| compound | symmetry | case | theory | remark | result |
|---|---|---|---|---|---|
| Rh | #225 | freestanding 0.38-nm-thick (100)-oriented thin film, 2 ML, T = 300 K, I ∥ [011] | RPBE on rescaled r2SCAN geometries | not checked against measurements; functionals differ widely on its moments | conductance per unit width in the ballistic limit 10.8 G₀/nm; area-specific ballistic conductance G<sub>bal</sub>/A 2.17 ×10¹⁵ S/m²; ballistic conductance per unit area normalised by its bulk value 0.960; ratio of electrical conductivity to that of the bulk for a common constant relaxation time 0.647; G↑/(G↑ + G↓) in the ballistic limit (↑ = majority spin) 42 % |
| cyclo[CH<sub>2</sub>CH<sub>2</sub>CH<sub>2</sub>CHCH]* → cyclo[CH<sub>2</sub>CH<sub>2</sub>CHCHCH]* + H* on Al/Sc-terminated Al<sub>3</sub>Sc(111) | - | - | harmonic transition-state theory on r2SCAN+rVV10//rev-vdW-DF2 | the same calculation in rev-vdW-DF2 missed its lab check on barriers | log10(k<sub>1</sub>/s⁻¹), forward step, T = 200 °C 6.9; log10(k<sub>1</sub>/s⁻¹), forward step, T = 300 °C 8.0; log10(k<sub>1</sub>/s⁻¹), forward step, T = 400 °C 8.8; log10 k<sub>b</sub> (s⁻¹ per site, unit coverages) at 300 °C 8.2; log10 of the reactive sticking coefficient at 300 °C -1.6 |
| monoclinic HfO<sub>2</sub>(-111) fluorinated to 18.3 F atoms/nm² | - | O atom (bonded to H and C, and to Hf of the surface; donating an H bond to F) of intact adsorbed MeOH, surface coverage 0.76 nm⁻² | HSE06 ΔSCF on r2SCAN+rVV10 geometries | its lab check passed, but had no case like this; the surface is metastable, as it has a lower form; a bond of the surface opens | oxygen 1s ionisation energy referred to the adsorbate-free surface's vacuum level after calibration against a single measured line 540.12 eV; O 1s BE shift from the substrate signal 2.17 eV |
| surface reaction SiH<sub>4</sub>* + I* → SiH<sub>3</sub>* + HI* on the Si-terminated TaSi<sub>2</sub>(10-12) surface | - | - | rev-vdW-DF2 | this method missed its lab check; the surface itself rearranges; the barrier may be far too high, as the path may not begin at the reactant's lowest pose | ΔE‡ from the separately adsorbed reactants 1.58 eV |
| R3m InGaZnO<sub>4</sub> with Zr substituted for 6.25% of the Ga atoms (7.7×10²⁰ cm⁻³) | - | layered Ga/Zn ordering, periodically repeated neutral impurities, r2SCAN lattice of the pure host crystal, spin-orbit coupling not included | LAK on r2SCAN geometries | not checked against measurements | rms electron–impurity matrix element times supercell volume at momentum transfer 0.60 Å⁻¹, 1.09 eV from the band edge 36 eV Å³ |
| rutile TiO2 with 1 Al for Ti and 1 interstitial H in 8 formula units | - | lowest arrangement found, (110) film at -2% biaxial strain, space group P1, the ideal rutile cell's axes a ≤ b | DFT-LDA | not checked against measurements; undoped rutile TiO2 comes out much too soft; includes local shifts around the defects | mean Ti polar displacement ⟨u<sub>a</sub>⟩ 0.039 angstrom; mean Ti polar displacement along the b axis 0.029 angstrom; average polar displacement of Ti along c 0.041 angstrom |
| amorphous phase of In-Ga-Zn-O with 4:2:3 cation stoichiometry | - | O atom (bonded to 2 In, 1 Ga and 1 Zn at 1.92 to 2.30 Å), defect-free, melt-quenched sample 2 | DFT (r2SCAN) | such values missed their lab check; a learned potential made the glass | NQCC C_Q for ¹⁷O -2.66 MHz; quadrupolar asymmetry 0.59 |
| Ni/1H-MoS<sub>2</sub> monolayer with one upper-face S monovacancy (one Ni atom, no substrate) | - | at the highest point of the minimum-energy path through the sheet | r2SCAN+rVV10 | - | vertical displacement from the sheet midplane, upward positive -0.07 angstrom; Bader charge on the Ni atom 0.14 e; Hirshfeld atomic spin moment, Ni 0.00 μ_B; net spin magnetization 0 μ_B; shortest nickel–molybdenum distance 2.19 angstrom; shortest nickel–sulfur distance 2.27 angstrom |
| gas-phase dissociative ionization e⁻ + MoCpCl → MoCl⁺ + Cp + 2 e⁻ | - | - | B2GP-PLYP-D3(BJ)//ωB97X-D3(BJ) | not checked against measurements | 0 K thermochemical threshold energy 12.16 eV |
| B_Mo in MoSi<sub>2</sub>(10-11) (hexagonal, Si termination, site depth 2.4 Å) | - | B shifts off the site during geometry optimization | RPBE on rescaled rev-vdW-DF2 geometries | the same calculation in rev-vdW-DF2 missed its lab check on pure metals; metastable, as the impurity lies lower away from the site; reference state: metastable, as the impurity lies lower away from the site | segregation energy relative to the equivalent site 4.6 Å below the surface (negative if this site is favored) -0.75 eV |
| wurtzite-phase Al<sub>0.83</sub>Sc<sub>0.17</sub>N in which 4.17% vacancies on the cation sublattice are compensated by 4.17% vacancies on the nitrogen sublattice | - | fully relaxed Al<sub>38</sub>Sc<sub>8</sub>N<sub>46</sub> supercell, one special quasi-random structure | hybrid DFT (HSE06) | the same calculation in r2SCAN+rVV10 missed its lab check | electromechanical coupling coefficient k_t² 17.1 % |
| β-Si3N4 | P63/m | P on N's site, on the N site with 3 Si neighbours at a mean 1.74 Å, net spin 0 μB at charge 0 and 1 μB at charge -1 | HISS | one charge is never the lowest (negative U); the carrier changes its orbital on the way; such barriers missed their lab check, and real ones can be far lower | classical activation energy for electron capture at charge 0, from the CC diagram 0.14 eV |